Simulation summary

With r2SCAN on HSE06 geometries, we obtain for Mg on Al's site next to Mg on Al's site in wurtzite AlN (P63mc) (charge -1, spin 1/2, about Cs symmetry, nucleus: N with 4 Al at 1.88 to 1.90 Å, 2.94 Å from the atom with the most spin, mean of 2 alike) a ¹⁴N nuclear quadrupole coupling constant of 0.14 MHz and a Voronoi spin population of the atom of 0.029 electrons.